formula & case & functional & remark & result \\
\hline
bare C54-TiSi2(001) & reaction Hf(NMe2)4 → C8H23HfN4* + H* (by C-H scission; Hf(NMe2)4 = tetrakis(dimethylamido)hafnium) at a full inhibitor layer of 3-hexyne (bound by hexyne → C6H9* + H*; 2.6 per nm²), less one molecule per cell,, 1.57 nm² cell, gas at 10 Pa & transition-state theory on r2SCAN+rVV10 & not checked against measurements; from a constrained structure, not a true saddle; the slab has a lower form; with estimated vibrations & log10 of the reverse rate constant in s⁻¹ (250 °C) 2.9; log10 of the reaction probability per collision (250 °C) -4.9 \\
Mo(110), with half a layer of O in threefold hollows (2×1) & reaction Ru(tmm)(CO)3 → RuC6H6O2* + CO* (Ru(tmm)(CO)3 = tricarbonyl(trimethylenemethane)ruthenium) at a full inhibitor layer of aniline (bound by aniline → C6H6N* + ½ H2; 3.9 per nm²), 1.82 nm² cell, gas at 10 Pa & transition-state theory on r2SCAN+rVV10 & not checked against measurements; a higher saddle may lie on the way; from a constrained structure, not a true saddle; the inhibitors move aside, over an unknown barrier; the product can fall back, so it assumes a further step that takes 1 s; with estimated vibrations & log10 of the net rate per site in s⁻¹, ignoring competing reactions (150 °C) -35.2; log10 of the net rate per site in s⁻¹, ignoring competing reactions (250 °C) -31.4; log10 of the net rate per site in s⁻¹, ignoring competing reactions (350 °C) -28.8 \\
a-Al$_2$O$_3$ with a surface OH coverage of 7.2 per nm² & MoCl5 adsorbed on a full inhibitor layer of benzoic acid (bound by PhCOOH + OH* → C7H5O2* + H2O; 4.5 per nm²), less one molecule per cell,, supercell area of 1.11 nm² & optB88-vdW//r2SCAN+rVV10 & not checked against measurements; one patch of a glass that a learned potential made; the slab has a lower form & molecular adsorption energy (negative if bound) -0.97 eV \\
a-HfO$_2$ with a surface OH coverage of 6.7 per nm² & reaction O-H* + HfCl4 → O-HfCl3* + HCl at a full inhibitor layer of pinacolborane (bound by HBpin + H* → BC6H12O2* + H2; 3.3 per nm²), supercell area of 1.19 nm² & r2SCAN+rVV10 & not checked against measurements; from a constrained structure, not a true saddle; one patch of a glass that a learned potential made; the true top may be higher & transition-state energy (relative to the separated reactants) 1.39 eV; activation barrier (from the adsorbed state) 1.82 eV; shift of the transition-state energy by the inhibitor (inhibited less uninhibited surface, each at its best site) 3.03 eV \\
wz-CoO(0001) with 5.7 bridging OH nm⁻², as a model of the native oxide on cobalt & reaction Ru(tmm)(CO)3 → C7H5O3Ru* + H* (by C-H scission, and then H2O leaves to the gas; Ru(tmm)(CO)3 = tricarbonyl(trimethylenemethane)ruthenium) at a full inhibitor layer of ethanol (bound by EtOH + OH* → C2H5O* + H2O; 5.7 per nm²), less one molecule per cell,, 1.40 nm² supercell, gas pressure 10 Pa & transition-state theory on r2SCAN+rVV10 & not checked against measurements; other bonds change too; the inhibitors move aside, over an unknown barrier; with estimated vibrations & Arrhenius activation energy of desorption of the gaseous product (250 °C) 1.28 eV; log10 of the prefactor of desorption of the gaseous product in s⁻¹ (250 °C) 16.8; log10 of the rate constant of desorption of the gaseous product in s⁻¹ (250 °C) 4.4 \\
H/Si$_{0.5}$Ge$_{0.5}$(100)-(2×1) (two H per dimer, one on each atom) & reaction MoO2Cl2 → MoO2Cl2* (in which the surface's Ge-Si bond parts), supercell area of 1.22 nm² & r2SCAN+rVV10 & one random arrangement of the alloy & O-Si distance at the transition state (a bond that the reaction forms) 1.74 Å; Ge-Si distance at the transition state (a bond that the reaction breaks) 2.68 Å; lower bound on the transition state's imaginary frequency 112 cm-1 \\
ruthenium (0001) with 100% of its fcc hollows filled by adsorbed H & reaction Ru(dmbd)(CO)3 → Ru(CO)3* + dmbd* (Ru(dmbd)(CO)3 = tricarbonyl(2,3-dimethylbutadiene)ruthenium), supercell area of 1.01 nm² & rev-vdW-DF2//r2SCAN+rVV10 & not checked against measurements & reaction energy (from the separated reactants to the adsorbed products) -0.54 eV \\
amorphous Ta2O5 with 4.7 OH per nm², carrying the product of O-H* + Ru(cymene)(chd) → O-Ru(cymene)(chd·H)* & reaction Ru(cymene)(chd·H)* + H2 → RuH(cymene)(chd·H)* + H* (with that H on an atom that held the fragment), 1.27 nm² cell, gas at 10 Pa & transition-state theory on r2SCAN+rVV10 & not checked against measurements; a by-product's leaving isn't counted; a lower path may exist; a product has no bond to the surface, and might desorb; one patch of a glass that a learned potential made; other bonds change too; the product can fall back, so it assumes a further step that takes 1 s; the slab has a lower form; with estimated vibrations & log10 of the net rate per site in s⁻¹, ignoring competing reactions (150 °C) -8.7; log10 of the net rate per site in s⁻¹, ignoring competing reactions (250 °C) -7.3; log10 of the net rate per site in s⁻¹, ignoring competing reactions (350 °C) -7.9; log10 of the net rate per site in s⁻¹, ignoring competing reactions (450 °C) -8.3 \\
clean (111) facet of Cu & reaction Ru(tmm)(CO)3 → Ru(CO)3* + tmm* (Ru(tmm)(CO)3 = tricarbonyl(trimethylenemethane)ruthenium), supercell area of 0.88 nm² & rev-vdW-DF2//r2SCAN+rVV10 & r2SCAN+rVV10 missed its lab check on barriers; crowded by its periodic images; the saddle covers only part of the step; the saddle may be that of another motion & transition-state energy (relative to the separated reactants) 0.00 eV; largest barrier from a minimum on the path itself 0.54 eV \\
clean TiN(100) surface & inhibitor layer of benzoic acid (bound by PhCOOH → C7H5O2* + ½ H2), inhibitor coverage 0.6 nm⁻² (molecules), 1.78 nm² cell & r2SCAN+rVV10 & its electronic state is in doubt & fraction of the surface covered by the molecules' van der Waals spheres 0.24; diameter of the widest opening 10.5 Å; mean height of the molecules' top atoms above the surface 3.5 Å \\
clean (110) facet of W & reaction [C4H9S]* + MoCl5 → Cl* + [C4H9S]MoCl4 at a full inhibitor layer of butanethiol (bound by BuSH → C4H9S* + ½ H2; 6.1 per nm²), supercell area of 1.48 nm² & rev-vdW-DF2//r2SCAN+rVV10 & not checked against measurements; the top may be a constrained point on the way into the layer & transition-state energy (relative to the separated reactants) 2.18 eV \\
β-Si3N4(0001) with 6.0 Cl and 6.0 NH per nm² & bis(cyclopentadienyl)ruthenium adsorbed, 1.50 nm² cell & r2SCAN+rVV10 & - & change in the cell's dipole moment on adsorption (positive if its positive end points outward) 0.08 e Å; zero-point correction to the adsorption energy 0.02 eV; harmonic entropy of adsorption (250 °C, 1 bar) -158 J/(mol K) \\
clean (111) facet of Rh & reaction [C5H14NSi]* + Ru(EtCp)2 → EtCp* + [C5H14NSi]Ru(EtCp)* (Ru(EtCp)2 = bis(ethylcyclopentadienyl)ruthenium) at a full inhibitor layer of (dimethylamino)trimethylsilane (bound by SiMe3(NMe2) → SiC5H14N* + ½ H2; 2.0 per nm²), supercell area of 0.99 nm² & optB88-vdW//r2SCAN+rVV10 & not checked against measurements; from a constrained structure, not a true saddle; its electronic state is in doubt; r2SCAN+rVV10's magnetism here may be an artefact & transition-state energy (relative to the separated reactants) 4.84 eV \\
SiO$_2$(101) in the α-cristobalite phase functionalized with Si-H groups at 4.9 nm⁻² & (cyclopentadienyl)tris(dimethylamido)hafnium adsorbed, supercell area of 1.63 nm² & transition-state theory on ωB97M-V//r2SCAN+rVV10 & not checked against measurements & log10 of the rate constant of molecular desorption in s⁻¹ (150 °C) 11.4; log10 of the rate constant of molecular desorption in s⁻¹ (250 °C) 12.8 \\
clean TiC(100) surface & reaction Ru(tmm)(CO)3 → Ru(tmm)(CO)2* + CO* (Ru(tmm)(CO)3 = tricarbonyl(trimethylenemethane)ruthenium) at a full inhibitor layer of butanethiol (bound by BuSH → C4H9S* + H*; 2.5 per nm²), supercell area of 1.21 nm² & r2SCAN+rVV10 & not checked against measurements & reaction energy (from the separated reactants to the adsorbed products) -0.53 eV \\
pristine Rh(111) against a methylated amorphous SiO$_2$ model of SiOCH bearing 2.8 Si-CH$_3$ and 1.4 OH groups per nm² & initial uptake of bis(ethylcyclopentadienyl)ruthenium with no inhibitor, precursor supplied at 10 Pa & transition-state theory on optB88-vdW//r2SCAN+rVV10 (no better than guessing on published processes) & r2SCAN+rVV10 missed its lab check on sticking probabilities; first steps on ideal surfaces, not a film's selectivity; one patch of a glass that a learned potential made; the limits are for a further step that takes 1 s or no time; the slab may have a lower form; this approach missed its lab check on selectivity; uptake on Rh(111) may be too high; uptake on SiOCH may be too high & lower limit of log10 of the uptake rate on Rh(111) over that on SiOCH (150 °C) 14.4; upper limit of log10 of the uptake rate on Rh(111) over that on SiOCH (150 °C) 18.1 \\
native oxide of molybdenum, modeled as amorphous MoO$_3$ with 4.1 OH per nm² & reaction C4H12NOSi* + H* → C4H13NOSi at a full inhibitor layer of bis(dimethylamino)dimethylsilane (bound by SiMe2(NMe2)2 + H* → SiC4H12N* + C2H7N; 2.0 per nm²), supercell area of 1.46 nm² & r2SCAN+rVV10 & this method missed its lab check on layers' densities and losses; one patch of a glass that a learned potential made & activation barrier 1.64 eV; reaction energy (to the separated products) 2.06 eV \\
OH-terminated wurtzite ZnO(0001) with a bridging hydroxyl density of 5.6 nm⁻² & reaction C3H9OSi* + H* → C3H10OSi at a full inhibitor layer of (dimethylamino)trimethylsilane (bound by SiMe3(NMe2) + H* → SiC3H9* + C2H7N; 2.8 per nm²), supercell area of 1.44 nm² & transition-state theory on HSE06-D3(BJ)//r2SCAN+rVV10 & r2SCAN+rVV10 missed its lab check on layers' densities and losses; the polar slab has an unscreened field; the saddle may be that of another motion & log10 of the net rate per site in s⁻¹, ignoring competing reactions (150 °C) -14.6; log10 of the net rate per site in s⁻¹, ignoring competing reactions (250 °C) -8.4; log10 of the net rate per site in s⁻¹, ignoring competing reactions (350 °C) -4.1; log10 of the net rate per site in s⁻¹, ignoring competing reactions (450 °C) -1.1 \\
bare NiAl(110) versus amorphous SiO$_2$ with 4.1 OH per nm² & initial uptake of tricarbonyl(trimethylenemethane)ruthenium with no inhibitor, precursor supplied at 10 Pa & transition-state theory on r2SCAN+rVV10 (no better than guessing on published processes) & this method missed its lab check on sticking probabilities; first steps on ideal surfaces, not a film's selectivity; one patch of a glass that a learned potential made; the limits are for a further step that takes 1 s or no time; the reference surface relaxed to a lower form; the slab has a lower form; this approach missed its lab check on selectivity; uptake on NiAl(110) may be too high & lower limit of log10 of the uptake rate on NiAl(110) over that on SiO2 (250 °C) 7.3; lower limit of log10 of the uptake rate on NiAl(110) over that on SiO2 (350 °C) 7.0; upper limit of log10 of the uptake rate on NiAl(110) over that on SiO2 (250 °C) 8.8; upper limit of log10 of the uptake rate on NiAl(110) over that on SiO2 (350 °C) 10.3 \\
Cu$_2$O(100) with 5.6 bridging OH/nm² (model of native copper oxide) & reaction HfCl4 → HfCl4* (between the inhibitors) at a full inhibitor layer of 3-hexyne (bound by hexyne + H* → C6H11*; 2.8 per nm²), supercell area of 1.43 nm² & optB88-vdW//r2SCAN+rVV10 & not checked against measurements & reaction energy (from the separated reactants to the adsorbed products) -1.46 eV \\
a-InGaZnO$_4$ with a surface OH coverage of 6.9 per nm² & tetrakis(tert-butoxo)hafnium adsorbed, supercell area of 2.33 nm² & transition-state theory on r2SCAN+rVV10 & not checked against measurements; includes a rearrangement of the surface; one patch of a glass that a learned potential made; the adsorbed molecule has a nearly broken bond; the slab has a lower form & Arrhenius activation energy of molecular desorption (250 °C) 2.67 eV; log10 of the prefactor of molecular desorption in s⁻¹ (250 °C) 22.6; log10 of the rate constant of molecular desorption in s⁻¹ (150 °C) -9.2; log10 of the rate constant of molecular desorption in s⁻¹ (250 °C) -3.1; log10 of the rate constant of molecular desorption in s⁻¹ (350 °C) 1.0; log10 of the rate constant of molecular desorption in s⁻¹ (450 °C) 3.9 \\
hydroxylated hexagonal La2O3(0001), with 10.0 OH per nm² & reaction MoCl5 → MoCl4* + Cl* at a full inhibitor layer of aniline (bound by aniline + OH* → C6H6N* + H2O; 3.3 per nm²), less one molecule per cell,, 1.20 nm² cell, gas at 10 Pa & transition-state theory on HSE06-D3(BJ)//r2SCAN+rVV10 & not checked against measurements; a product has no bond to the surface, and might desorb; a surface atom is drawn up, over an unknown barrier; from a constrained structure, not a true saddle; other bonds change too; the slab has a lower form; the surface has many forms, and lower ones may exist; with estimated vibrations & log10 of the reverse rate constant in s⁻¹ (400 °C) 6.2 \\
clean (111) facet of Pt & reaction Hf(NMe2)4 → Hf(NMe2)3* + NMe2* (Hf(NMe2)4 = tetrakis(dimethylamido)hafnium) at a full inhibitor layer of pyridine (bound by pyridine → C5H4N* + ½ H2; 4.2 per nm²), less one molecule per cell,, supercell area of 1.67 nm² & rev-vdW-DF2//r2SCAN+rVV10 & not checked against measurements & reaction energy (from the separated reactants to the adsorbed products) 1.17 eV \\
Si(100)-(2×1):NH$_2$,H (one pair per dimer, NH$_2$ confined to one side of the dimer row) & reaction N-H* + Ru(dmbd)(CO)3 → N-Ru(CO)3(dmbd·H)* (Ru(dmbd)(CO)3 = tricarbonyl(2,3-dimethylbutadiene)ruthenium), supercell area of 1.18 nm² & r2SCAN+rVV10 & - & length of the new H-C bond in the product 1.11 Å; length of the new Ru-N bond in the product 2.04 Å \\